Calculated properties

formula, space group, system, functional, remark, Co–As stretching force constant for the nearest As atom [eV/Å²], Co–As stretching force constant for the 2nd to 4th nearest As atoms [eV/Å²]
zinc-blende InAs, F-43m, "Co on In's site, charge -1, 3 unpaired electrons", GGA-PBEsol, its small supercell probably lowers the symmetry; the host's gap nearly or wholly closes in this functional, 5.3, 4.9